First-principles data

crystal  space group  system  functional  theoretical Eg [eV]  observed
Mo₃TaTe₈  -  two-dimensional (2D) nanosheet  PBEsol+SOC  0.00  -
WMg₂B₆  P6/mmm  biaxially strained by -1% in the (0001) plane  DFT (PBE)  0.00  -
PbSiP₂  R3m  -  HSE06 hybrid DFT  0.80  -
trigonal Te  P3121  -  HSE06@PBE  0.57  band gap = 0.33 eV (0 K)